Computed values

Task: estimate the result of a collision-limit estimate on ωB97M(2)//PBE0-D3(BJ) for the gas-phase reaction ZrCpCl3 → ZrCl3 + Cp (remark: not checked against measurements).
Answer: upper limit of log10 k∞ (k∞ in s⁻¹) at 200 °C -27.3, upper limit of log10 k∞ (k∞ in s⁻¹) at 300 °C -19.1 and upper limit of log10 k∞ (k∞ in s⁻¹) at 400 °C -13.5